First-principles data

r2SCAN+rVV10 gives a free-standing (101) slab of polar orthorhombic (Pca21) Hf0.5Zr0.5O2 with 8 cation layers (c-axis polarization, alternating hafnium and zirconium planes, HF uptake of 1 per 37 Å² per side) (remark: not checked against measurements; it may have no barrier to the lower form; sensitive to the arrangement of H; only metastable) a vacuum-level shift on going from the negatively to the positively polarised face of -2.21 eV.
rev-vdW-DF2 gives the band of the rock of CH3 bonded to C (the 2nd highest in wavenumber of 5 such; 4 modes per cell) at the reacting site after the step Si-H* + Mo(NtBu)2(NMe2)2 → Si-Mo(NtBu)2(NMe2)* + HNMe2 on Si(100)-(2×1)-H phase with all dimers doubly occupied as H–Si–Si–H (lateral cell size 1.2 nm²) (remark: not checked against measurements; the product may have lower forms) an absolute IR intensity A per cell (E-field perpendicular to the surface) of 0.1 km/mol.
rev-vdW-DF2 gives the band of the O-H stretch of weakly hydrogen-bonded OH bonded to Si (the higher in wavenumber of 2 such; one mode per cell) at the reacting site before the step In-O-H* + HfCl4 → In-O-HfCl3* + HCl (earlier: InMe3 binds at O-H and loses Me as CH4, then H2O replaces the grafted group's Me with OH, releasing CH4 (twice)) on (101)-oriented alpha-cristobalite SiO2 with 4.9 Q3 Si-OH surface sites per nm² (lateral cell size 1.6 nm²) a mean internuclear distance r of the bonds taking part in the stretch of 0.976 Å.
DD-PBE0 on HSE06 geometries predicts that Tc on Si's site in β-Si3N4 [P63/m] (charge +2, spin 1/2, about Cs symmetry, nucleus: Si with 4 N at 1.71 to 1.79 Å, 3.16 Å from the atom with the most spin) has a N↑ − N↓ in the atom's Voronoi cell of 0.005 electrons.
PBE0-D3(BJ)/SMD//B3LYP-D4 gives H2O2/HCl oxidation of the Ge-Ge bond in Ge(OH)3-GeH3, a cluster model of germanium, in water (alternative pathway (not the lowest found), stepwise oxidation, +3 explicit H2O, 1 M etchant preassociated) (remark: this method missed its lab check; ωB97M-V's barriers for Ge and SiGe are far above those from measured etch rates) a Gibbs free energy of activation ΔG‡ at 25 °C for the greatest climb from the reactants or any previously reached minimum of 98.1 kJ/mol.
PBEsol gives In at the coincidence interface of Rh(111) with Ti-terminated TiN(111) (one solute atom per 1.00 nm², matched at 16:13 surface cells, rotated by 13.9°, TiN strained by -0.4% and -0.4%) (remark: the same calculation in r2SCAN missed its lab check; an idealized interface, with no sites tried inside the TiN; the conductor would break within itself first) a Rice-Wang strengthening energy per solute atom (positive = strengthening, negative = embrittling), solute remaining on the TiN surface of 0.02 eV.
rev-vdW-DF2 gives the reaction Ir(cod)(Cp)* → Ir(cyclo[CCH2CH2CHCHCH2CH2CH])(Cp)* + H* on Ir(211) precovered with 5.5 H per nm² (1.82 nm² cell, cod: 1,5-cyclooctadiene) (remark: the barrier may be far too high, as the path may not begin at the reactant's lowest pose) a TS C···H distance (bond cleavage) of 1.56 Å, a rigid-slab imaginary frequency at the first-order saddle point, given as a positive number of 663 cm⁻¹, a q_Bader(ads) at the TS of 0.14 e and a ZPE difference between transition state and initial state of -0.14 eV.
HSE06 gives an O vacancy near the o-HfO2(100)/a-SiO2 interface (distance to interface 1 = 3.0 Å, in a-SiO2, Si coordination number 2) (remark: one site in one model) a net spin moment of the cell at charge +1 of 1 Bohr magnetons, a d_min(Si–Si) across the vacancy, q = +1 of 3.67 Å and a highest Hirshfeld atomic spin density, on Si, q = +1 of 0.67 Bohr magnetons.
PBEsol on HSE06 geometries gives Zn incorporated on the Sn sublattice neighboring a H interstitial defect (Zn_Sn–H_i) in rutile SnO2 [P42/mnm, #136] (charge 0, spin 1/2, about C1 symmetry, nucleus: Sn with 6 O at 2.05 to 2.08 Å, 4.85 Å from the atom with the most spin) (remark: the isotropic part lacks core polarization) an isotropic ¹¹⁹Sn hyperfine coupling constant A_iso of 25.3 MHz and a ¹¹⁹Sn dipolar hyperfine coupling T (A∥ = a_iso + 2T) of -0.76 MHz.
RPBE at r2SCAN's lattice predicts that Sn on In's site next to interstitial H in CuAu-I ordered InGaAs2 [P-4m2] (In and Ga in alternate (001) planes (the real alloy is mostly random), charge 0, Cs symmetry, local vibrational mode: the 2nd highest of 3, a bend or wag of H across its bond to Sn) has an ω_harm (64-site cell, 1 k-point) of 722 cm⁻¹.
HISS predicts that a Si vacancy (V_Si) in zircon (ZrSiO4) (net magnetization 0 μB (q = -2), 1 μB (q = -3), metastable geometry for q = -2) (remark: one charge is never the lowest (negative U); a lower electronic state was found; one vibration describes it poorly; such barriers missed their lab check, and real ones can be far lower) has a classical hole trapping barrier from configuration-coordinate potential energy curves, defect charge -3 before capture of 0.10 eV and an Eb (Marcus), hole capture, q = -3 of 0.11 eV.
optB88-vdW//rev-vdW-DF2 predicts that the reaction Al(iPr-amd)I* → AlI* + iPr-amd* on Al/Cu-terminated η2-CuAl(001) (axes b < c < a) (iPr-amd: N,N'-diisopropylacetamidinate) (remark: the same calculation in rev-vdW-DF2 missed its lab check) has a reaction barrier measured from the adsorbed reactant of 1.15 eV.
optB86b-vdW gives a parallel bilayer of MoSi2N4 sliding from AbBcBbA BcCaCcB to AbBcBbA CaAbAaC stacking (strain: -4% biaxial, stacking order: bottom → top, anions: uppercase) (remark: the same calculation in r2SCAN+rVV10 missed its lab check) a shear DW width (FK model) of 8.50 nm.
optB88-vdW//rev-vdW-DF2 gives the reaction MoH2(EtCp)2* → MoH2(cyclo[C(CH2CH2)CHCHCHCH])(EtCp)* + H* on Mo(110) precovered with 9.1 O per nm² (simulation cell of 1.75 nm² in the surface plane) (remark: the same calculation in rev-vdW-DF2 missed its lab check on clean surfaces' barriers; an adsorbate's ring lies on the surface, and has nearly left its metal) a reaction barrier measured from the adsorbed reactant of 1.09 eV.
r²SCAN predicts that an O atom (bonded to 3 Zn; 2.68 Å from the defect) at interstitial H (charge -1; as H on metal; nearest metals Zn at 1.7 Å, Ga at 1.8 Å, Zn at 2.2 Å, Zn at 3.0 Å and Zn at 3.1 Å) in amorphous Ga-Zn-O with Ga:Zn = 1:5 (remark: such values missed their lab check; a learned potential made the glass; usually not the lowest form at this charge) has a nuclear quadrupole coupling constant C_Q of ¹⁷O of 5.82 MHz and an EFG asymmetry parameter η of 0.54.
LDA on r2SCAN+rVV10 geometries predicts that a short-circuited thin-film capacitor of (001)-oriented P4mm KNbO3 contacted by the SrO planes of two SrNbO3(001) electrodes (17 cation planes thick, ending in NbO2, cubic perovskite SrNbO3 strained to fit the film, started as one domain, polarity named as it started) (remark: not checked against measurements; the film split into two opposed domains, so its polarization and field are only means; sensitive to the k-mesh; carriers spilled into the film in r2SCAN+rVV10, so barriers and fields reflect a pinned band edge, not the interface; rough, as the potential in the film isn't linear) has an electric field across the film thickness (negative when opposing the polarisation) of 0.3 MV/cm.
r2SCAN on r2SCAN+rVV10 geometries gives the reaction Hf-O + H2 → Hf-H + H-O of one molecule with one Hf-O bond in amorphous HfAl2O5 (at one 2.09 Å bond picked for a low transition state, with the attacked Hf bonded to 6 O, and the leaving O to 2 Al and 1 Hf at angles of 99° and 111° to the bond) (remark: not checked against measurements; a learned potential made the glass; the search is unsure in glasses with a metal) an energy of the pre-reaction complex relative to the gas-phase molecule and the bare glass of 0.88 eV.
HSE06 predicts that Li on Ga's site in α-Ga2O3 [R-3c] (remark: a charge may not be stable; a further charge may be stable) has a maximum stable charge state of 3 e.
DD-PBE0 predicts that hydrogen interstitial defect in a-Sn-Zn-O, Sn/Zn = 1/1 (site-averaged value) (remark: a learned potential made the glass; not checked against measurements; only 5 of 18 sites gave a value; in r2SCAN it would probably ionise first at most sites; a larger cell would probably lower r2SCAN's barrier at some sites) has a minimum one-step migration barrier of H from a metal cation to a lattice oxygen, giving OH, in the -1 charge state of 0.80 eV.
LDA gives layered hexagonal GaN co-doped with 8.33 cat% Ca and 8.33 cat% Ti, held flat (in-plane cell vectors of the wurtzite phase's (0001) plane scaled by -2% biaxial strain, one special quasi-random Ga40Ca4Ti4N48 cell) (remark: not checked against measurements) an a-axis lattice parameter of 3.148 Å and a c-axis lattice constant of 5.210 Å.
r2SCAN+rVV10 gives the reaction Si-O + HF → Si-F + H-O of one molecule with one Si-O bond in glassy La2Si2O7 (at one 1.64 Å bond picked for a low product, with the attacked Si bonded to 4 O, and the leaving O to 1 Si and 2 La at angles of 96° and 108° to the bond, at the transition state) (remark: a learned potential made the glass; other bonds change too; the highest of 2 saddles; a higher saddle may lie on the way) a Si···O separation of the attacked centre and the leaving atom of 1.78 Å, an internuclear distance r between the attacked silicon and the fluorine of the attacking molecule of 2.01 Å, a F–H distance (F from the molecule, H the transferred atom) of 2.08 Å and a leaving O–transferred H separation of 0.99 Å.
rev-vdW-DF2 gives the reaction CO* → C* + O* on Si-terminated NbSi2(10-12) precovered with 13.7 Si per nm² (1.53 nm² cell) (remark: the layer has a lower arrangement that the search missed; the surface itself rearranges) a TS C···O distance (bond cleavage) of 2.15 Å, a rigid-slab imaginary frequency at the first-order saddle point, given as a positive number of 266 cm⁻¹, a q_Bader(ads) at the TS of -3.40 e and a ZPE difference between transition state and initial state of -0.04 eV.
TASK on r2SCAN geometries predicts that hexagonal InN (P63mc) in which Se substitutes for 2.78% of the N (dopant concentration 8.9×10²⁰ cm⁻³) (regularly spaced neutral dopants, constrained to the pristine r2SCAN cell, no SO coupling) (remark: not checked against measurements) has a valence-band shift ΔEv relative to the undoped crystal, aligned at the host cores of -0.033 eV, a valence-band-edge spectral weight after doping of 97 %, a proportion of the VBM wavefunction residing on Se of 1.2 %, a ΔEC on doping (host-core aligned) of -0.035 eV, a remaining spectral weight at the bottom of the conduction band of 98 % and a percentage contribution of selenium to the conduction band minimum (CBM) of 0.9 %.
HSE06 gives Pt incorporated on the Si sublattice (Pt_Si) in 4H-SiC (4H polytype, charge -1, spin 3/2, on the hexagonal site of Si, about C3v symmetry, nucleus: Pt with 4 C at 2.07 to 2.09 Å, part of the defect and with the most spin) (remark: transition-metal guests' couplings missed their lab check; much of the isotropic part may be the PAW potential's error; the orbital term is left out, and may be large) a ¹⁹⁵Pt principal hyperfine coupling constant (smallest in magnitude) of -506 MHz, an intermediate-magnitude principal value of the ¹⁹⁵Pt hyperfine tensor of -506 MHz, a principal component of A(¹⁹⁵Pt) with the largest absolute value of -527 MHz and a core-polarisation contribution to the ¹⁹⁵Pt Fermi-contact hyperfine constant of -461 MHz.